DFT results

At the transition-state theory on rev-vdW-DF2//r2SCAN+rVV10 level, the reaction O-SiH3* + NH3 → O-SiH2(NH2)* + H2 (co-reactant's ligand exchange; following O-H* + SiH3(NiPr2) → O-SiH3* + HNiPr2; the grafted Si is bonded to one O of the surface) on α-cristobalite SiO2(101) with 4.9 single silanols per nm² (1.63 nm² cell) (remark: r2SCAN+rVV10 missed its lab check on barriers; a higher saddle may lie on the way) shows a log10 k (s⁻¹) for barrier crossing from the adsorbed state, 300 °C of 0.2 and a log10 k (s⁻¹) for barrier crossing from the adsorbed state, 400 °C of 1.6.
According to transition-state theory on r2SCAN+rVV10, the etch step (*Ge)(*Si)SiCl2 + Cl(g) → (*Si)SiCl3 + *Ge• (Cl• breaking the Si-Ge back bond, from the Si side; once the site has reacted with 1 Cl2; Ge in place of one of the site's Si neighbours) on Si(100)-(2×1) slab fully Cl-capped at the dimers, one Cl per dimer atom (1.18 nm² cell) (remark: this method missed its lab check on barriers; includes the strain of a crowded layer; semilocal DFT tends to lower or remove radicals' barriers) has a log10 k (k in s⁻¹) at 25 °C, starting from the adsorbed state of 10.7, a log10 k (k in s⁻¹) at 250 °C, starting from the adsorbed state of 11.3 and a log10 k (k in s⁻¹) at 600 °C, starting from the adsorbed state of 11.6.
At the transition-state theory on ωB97M-V//r2SCAN+rVV10 level, the reaction Br* + H* → HBr(g) (recombinative desorption) at the two atoms of one dimer (Ge-Br and Ge-H) on otherwise H-covered Si(001)-2×1 (2.36 nm² cell) (remark: r2SCAN+rVV10 missed its lab check on barriers; the products lie above the transition state; the saddle may be that of another motion) shows a common logarithm of the reaction rate constant over the barrier (s⁻¹) at T = 400 °C of -1.3, a common logarithm of the reaction rate constant over the barrier (s⁻¹) at T = 600 °C of 2.3, a common logarithm of the reaction rate constant over the barrier (s⁻¹) at T = 800 °C of 4.6 and a common logarithm of the reaction rate constant over the barrier (s⁻¹) at T = 1000 °C of 6.1.